With DFT-r2SCAN, we obtain for IrAl3 (P63/mmc) (Na3As-type structure, in tension along [2-1-10], other stresses relaxed) (remark: past the first instability in r2SCAN) a length of the most stretched Ir–Al bond at 20% tensile strain of 3.176 angstrom, a length of the most stretched Ir–Al bond at 22.5% tensile strain of 3.220 angstrom, a length of the most stretched Ir–Al bond at 25% tensile strain of 3.263 angstrom and a length of the most stretched Ir–Al bond at 27.5% tensile strain of 3.307 angstrom.